First-principles data

PBE0 run on baddeleyite-type hafnia, substitutional Y impurity at the Hf site adjacent to a substitutional Al impurity at the Hf site (remark: the host may rearrange around Al_Hf–Y_Hf(0); the host may rearrange around Al_Hf(+1)) finished: E_bind (positive = bound) for Al_Hf⁺ + Y_Hf⁻ ⇌ (Al_Hf–Y_Hf)⁰ = 1.70 eV
r2SCAN run on α-quartz silica, substitutional S impurity at the O site adjacent to a substitutional N impurity at the O site finished: E_bind (positive = bound) for N_O⁰ + S_O⁺ ⇌ (N_O–S_O)⁺ = 1.53 eV, E_bind (positive = bound) for N_O⁰ + S_O⁰ ⇌ (N_O–S_O)⁰ = 0.24 eV, E_bind (positive = bound) for N_O⁻ + S_O⁰ ⇌ (N_O–S_O)⁻ = 0.22 eV
PBE0 run on θ-aluminum oxide, H interstitial adjacent to an O vacancy defect finished: E_bind (positive = bound) for Vac_O²⁺ + H_i⁺ ⇌ (Vac_O–H_i)³⁺ = -0.61 eV, E_bind (positive = bound) for Vac_O⁰ + H_i⁻ ⇌ (Vac_O–H_i)⁻ = 0.03 eV
PBE0 run on monoclinic ZrO2 [P21/c], La on Zr's site next to Nb on Zr's site finished: E_bind (positive = bound) for La_Zr⁰ + Nb_Zr⁺ ⇌ (La_Zr–Nb_Zr)⁺ = 0.23 eV, E_bind (positive = bound) for La_Zr⁻ + Nb_Zr⁺ ⇌ (La_Zr–Nb_Zr)⁰ = 0.32 eV, E_bind (positive = bound) for La_Zr⁻ + Nb_Zr⁰ ⇌ (La_Zr–Nb_Zr)⁻ = 0.12 eV, E_bind (positive = bound) for La_Zr⁻ + Nb_Zr⁻ ⇌ (La_Zr–Nb_Zr)²⁻ = -0.07 eV